Simulation summary

Within r2SCAN, Ag3CuSc4O8 (R-3m) is found to have a calculated band gap of 2.30 eV. Within N12-SX, the (110) surface plane of β-Sr2GeN2 (9.7 Å thick) is found to have a calculated band gap of 1.06 eV. Within PBEsol, FeTaP (Pnma) is found to have a calculated band gap of 0.00 eV. The (11-20) surface plane of SnAlS2 (R-3m) (8.6 Å thick) was studied in PBEsol, where its calculated band gap equals 0.00 eV. Within PBEsol, MgS (magnesium monosulfide) (P6_3mc) is found to have a calculated band gap of 3.32 eV. The (110) surface of V4W3Cr (P4/mmm) (10.7 Å film) was studied in HSE06, where its calculated band gap equals 0.00 eV. Pt2MnZr (I-4m2) was studied in PBEsol+DMFT, where its calculated band gap equals 0.00 eV. Within HSE06, the (010) surface of Ca4AuSnN2 (Amm2) (7.0 Å film) is found to have a calculated band gap of 0.00 eV. CoS2Cl2 (C2/m) was studied in LDA, where its calculated band gap equals 0.29 eV. Within r2SCAN, the (11-20) surface plane of VNbTa2N4 (P-6m2) (7.2 Å thick) (remark: doubtful) is found to have a calculated band gap of 0.00 eV. Within sX-LDA, HgAu2SiSTe3 (Cm) is found to have a calculated band gap of 0.62 eV. Within HSE06, AgIn4 (I4/mmm) is found to have a calculated band gap of 0.00 eV. The (10-10) surface plane of InPd3Hf2 (P-3m1) (12.0 Å thick) was studied in r2SCAN, where its calculated band gap equals 0.00 eV. Within HSE06, La6PAs5 (C2/m) (remark: doubtful: the gap is so narrow that the bands may be crossed or inverted) is found to have a calculated band gap of 0.04 eV. Within PBEsol, the (001) surface plane of Ir4BaSi4 (I4/m) (4.1 Å thick) is found to have a calculated band gap of 0.00 eV. Within r2SCAN, the (110) surface of WRhPt (I4mm) (9.7 Å film) is found to have a calculated band gap of 0.00 eV.